DFT results

When MnBaTeO6 in P312, trigonal is calculated with r2SCAN+U and HSE06, the high-frequency dielectric constant ε∞ is 3.81, the ionic part of the relative permittivity is 6.81, the real part of the refractive index is 1.95, the double refraction is 0.290, the normal-incidence reflectance below the band gap is 0.104 and the optical polarizability is 15.2 Å³ per formula unit.

When conduction-band electrons in luzonite-type In0.25Ga0.75As is calculated with HSE06 with spin–orbit coupling, the Seebeck coefficient α for a doping density of 1e+18/cm³ at room temperature is -146 uV/K and the Seebeck coefficient α for a doping density of 1e+19/cm³ at room temperature is -44 uV/K.

When Ta2Si in I4/mcm is calculated with r²SCAN, the bulk resistivity at room temperature is 36.0 μΩ cm. When it is measured, the resistivity is 124 μΩ cm (293 K).

When SnTl2O3 in Pnma, orthorhombic is calculated with r²SCAN, the Tl root mean square displacement (1D RMSD) at 298 K is 0.135 Å, the Sn root mean square displacement (1D RMSD) at 298 K is 0.079 Å and the O root mean square displacement (1D RMSD) at 298 K is 0.097 Å.

When PtZnBa3O6 in R-3c, rhombohedral is calculated with r²SCAN, the total (electronic + ionic) dielectric constant is 15.2.

When Os2YSi2 in I4/mmm, tetragonal is calculated with r²SCAN, the highest phonon frequency ω_max is 418 cm-1, the phonon band centre is 231 cm-1, the Debye temp. (from avg. phonon frequency) is 442 K, the largest gap in the phonon spectrum is 155 cm-1, the zero-point vibrational energy is 42.9 meV per atom and the specific heat capacity at constant volume cV (T = 298 K) is 0.209 J g⁻¹ K⁻¹.

We ran r²SCAN on Cr5GaSe8 in F-43m, cubic and found that its V/N is 21.3 Å³ per atom.

When Bi2Ni4Hf3Sb2 in I-42m, tetragonal is calculated with r²SCAN, the vibrational Helmholtz free energy at 50 K is 28 meV per atom, the vibrational Helmholtz free energy at 100 K is 24 meV per atom, the vibrational Helmholtz free energy at 200 K is 4 meV per atom, the vibrational Helmholtz free energy at 298 K is -27 meV per atom, the vibrational Helmholtz free energy at 600 K is -167 meV per atom and the vibrational Helmholtz free energy at 1000 K is -411 meV per atom.